First-principles data

According to CCSD(T)//PBE0-D3(BJ), the gas-phase reaction TiCp2Cl2 + H2O → TiCpCl2(OH) + CpH (remark: not checked against measurements; the barrier from the reactants' complex may be much higher) has a one-step enthalpic barrier at 298 K, measured from the isolated reactants of 111.0 kJ/mol.
According to r²SCAN, C on Al's site next to Ga on Al's site in α-Al2O3 (R-3c) (charge +1, C1 symmetry) has a mean C–O distance (defect C to 3 O neighbours) of 1.298 angstrom and a total spin magnetic moment of 0 Bohr magnetons.